Calculated properties

[optPBE-vdW] monoclinic Ba4I5Sb (#12), (010) slab, 10.1 Å slab: electron affinity = 2.66 eV
[HISS+SOC] orthorhombic AsBa2MgSb (#36), (100) slab, 7.1 Å slab: electron affinity = 2.87 eV
[HSE03] monoclinic GeSi5 (#11), (010) slab, H-terminated 3.9 Å slab: electron affinity = 2.72 eV
[DFT (r2SCAN)] orthorhombic indium aluminum phosphide In2AlP3 (#36), (110) slab, 8.0 Å slab: electron affinity = 3.60 eV
[rev-vdW-DF2] monoclinic PtSSe (#8), free-standing 2D crystal, 1-layer slab (remark: doubtful): electron affinity = 4.97 eV
[PBEsol+D3(BJ)] rhombohedral bismuth sulfide Bi2S3 (#167), (0001) slab, 9.3 Å slab: electron affinity = 3.71 eV
[DFT (r2SCAN)] orthorhombic AgS2Sb (#62), (100) slab, 6.2 Å slab: electron affinity = 5.12 eV
[HSEsol] K2MgH4 (I4/mmm), (001) surface, 20.1 Å film: electron affinity = 0.69 eV